* CH3NCH* dissociation to CH3NC* + H* at the (111) surface of rhodium: rev-vdW-DF2 (remark: not checked against measurements) ΔE_rxn (species adsorbed separately) 0.02 eV
* In-Ga-Zn oxide (amorphous, 2:1:3 metal atomic ratio), 12 Ga atoms, quenched structure 2, no defects: DFT (r2SCAN) (remark: not checked against measurements; a learned potential made the glass) std dev of initial-state ΔBE(Ga 1s) over atomic sites 0.18 eV, most negative Ga 1s core-level binding-energy shift from the average (initial-state approximation) -0.29 eV, highest Ga 1s binding energy shift from the atoms' average in the initial-state approximation 0.34 eV
* amorphous In-Ga-Zn oxide (In:Ga:Zn = 3:1:1), Ga atom (bonded to 5 O; 3.23 Å from the defect) at an O vacancy holding one H (charge -1; as H on metal; the missing O was bonded to 2 In and 2 Zn; nearest metals Ga at 1.6 Å, In at 1.6 Å, Zn at 2.1 Å, Ga at 3.2 Å and Zn at 3.4 Å): HSE06 on r²SCAN geometries (remark: such values missed their lab check; a learned potential made the glass; it may ionize in a larger cell; metals trap two of the electrons, and in HSE06 such forms are almost never as stable as charge +1) C_Q(⁷¹Ga) -16.3 MHz
* a-InGaZnO4 obtained at a quenching rate of 270 K ps⁻¹, Zn atom (bonded to 4 O at 1.86 to 2.04 Å), quenched structure 4, no defects: HSE06 on r²SCAN geometries (remark: such values missed their lab check; a learned potential made the glass) zinc-67 quadrupolar coupling C_Q -24.5 MHz
* 4H-carborundum, V_Si, 4H polytype, charge -3, spin 1/2, on the quasi-cubic site of Si, about Cs symmetry, nucleus: C with 3 Si at 1.78 to 1.79 Å, 3.39 Å from the atom with the most spin, mean of 2 alike: DD-PBE0 on HSE06 geometries A_iso(¹³C) 13.0 MHz, ¹³C anisotropic hyperfine parameter b (A∥ = a + 2b) 7.34 MHz, net spin within the atom's Voronoi cell 0.077 electrons
* gas-phase reaction Sr(OtBu)2 → Sr(OtBu) + OtBu: PBE0-D3(BJ) (remark: not checked against measurements) bond dissociation enthalpy (BDE) at 298 K 363.6 kJ/mol, ΔS(298 K, 1 bar) for the reaction 147 J/(mol K)
* wurtzite-structure GaN with 16.7% of its cation sites occupied by Lu, (0001) film, in-plane biaxial strain -1%, a single quasi-random Ga40Lu8N48 configuration: DFT (LDA) (remark: the same calculation in r2SCAN+rVV10 missed its lab check) ion-clamped dielectric constant perpendicular to c 5.94, high-frequency dielectric constant parallel to the c axis 6.14
* beta-trisilicon tetranitride in P6_3/m, (O_N–C_N) defect complex, lowest formation energy configuration for each q: hybrid DFT (HSE06) (remark: the pair may not be bound; its two charges lie on unlike sites or axes; not checked against measurements) double donor level (2+/1+) above Ev 0.65 eV, dε(+2/+1)/dP, referenced to the VBM 13 meV/GPa, pressure coefficient of the energy separation from the (+2/+1) level up to the CBM 1 meV/GPa
* reaction Ni(cyclo[CCHCHCHCH])(Cp)* → Ni(Cp)* + cyclo[CCHCHCHCH]* on Al/Ni-terminated NiAl(110): harmonic transition-state theory on rev-vdW-DF2 (remark: this method missed its lab check on barriers; the saddle has no imaginary mode on a rigid slab) log10 of the rate constant of the forward reaction in s⁻¹ at 200 °C 7.6, log10 of the rate constant of the forward reaction in s⁻¹ at 300 °C 8.5, log10 of the rate constant of the forward reaction in s⁻¹ at 400 °C 9.1, log₁₀(k_−1/s⁻¹), reverse step, per site with θ = 1 for each reacting adsorbate, T = 300 °C 7.3
* 4H polytype of SiC (P6₃mc) with phosphorus substituted for 2.08% of its silicon atoms (1.0×10²¹ dopants per cm³), neutral impurity under periodic boundary conditions, cubic-like (k) site surrounded by 4 C, site-symmetry group 3m, cell held at the undoped r2SCAN lattice, without spin-orbit coupling: TASK on r²SCAN geometries (remark: the same calculation in HSE06 missed its lab check; another form is close in energy, and other methods may prefer it) optical mass m_opt of the unperturbed host bands filled to the same electron concentration 0.416 m₀, ħω_p (unscreened, undoped host in the RBA, equal electron density) 1.83 eV
* gas-phase dissociative ionization e⁻ + BMe2(NCO) → BMe(NCO) + CH3⁺ + 2 e⁻: CCSD(T)//ωB97X-D3(BJ) (remark: not checked against measurements) reaction threshold energy from thermochemistry at 0 K 14.18 eV
* β-ZrF4(100) with one ZrF4 adunit, reaction Zr(CH3)4* → Zr(CH3)4(g) at the added Zr atom (originally bonded to 6 F), lateral cell area of 1.54 nm²: rev-vdW-DF2//r²SCAN+rVV10 (remark: not checked against measurements) etch product desorption energy 1.05 eV
* gas-phase reaction Hf(hmds)(OMe)3 → Hf(OMe)3 + hmds, hmds: bis(trimethylsilyl)amido: r²SCAN-D4//PBE0-D3(BJ) (remark: not checked against measurements) bond dissociation enthalpy (BDE) at 298 K 440.4 kJ/mol
* pair of neutral Al and Hf atoms in vacuum, most stable electronic state found, E = 0 for the dissociated atoms: scalar-relativistic MP2 (remark: not checked against measurements; lacks spin-orbit coupling, which matters here) energy relative to the separated atoms at R = 0.9 Å 173.2 eV, energy relative to the separated atoms at R = 1 Å 113.5 eV, energy relative to the separated atoms at R = 1.1 Å 74.27 eV, energy relative to the separated atoms at R = 1.2 Å 48.42 eV, energy relative to the separated atoms at R = 1.3 Å 31.78 eV, energy relative to the separated atoms at R = 1.4 Å 20.91 eV
* Al-for-Si substitution at the (110) twin interface in MnP-type NiSi, A = 0.68 nm² per solute: DFT (PBEsol) (remark: not checked against measurements; the fracture surfaces are metastable) Rice-Wang change in work of separation per solute atom, solute at its most stable site on either fracture surface (negative if embrittling) 0.25 eV
* the gas-phase abstraction Zn(C2H5)2 + H → Zn(C2H4)(C2H5) + H2: transition-state theory with Eckart tunneling on PW6B95-D3(BJ)//ωB97X-D3(BJ) log10 k at 100 °C (high-pressure limit, k in cm³ molecule⁻¹ s⁻¹) -12.6, log10 k at 200 °C (high-pressure limit, k in cm³ molecule⁻¹ s⁻¹) -12.2, log10 k at 300 °C (high-pressure limit, k in cm³ molecule⁻¹ s⁻¹) -11.8, log10 k at 400 °C (high-pressure limit, k in cm³ molecule⁻¹ s⁻¹) -11.6